Computed values

Zn at the Σ9 (111)/(-1-15)[1-10] asymmetric tilt grain boundary in fcc Cu (most stable site, one solute atom per 1.00 nm²) was studied in r²SCAN, where its shortest Zn-Cu distance from the solute equals 2.54 Å, its Bader partial charge of the Zn impurity atom equals 0.26 e and its V_Voronoi of the Zn solute equals 12.9 Å^3.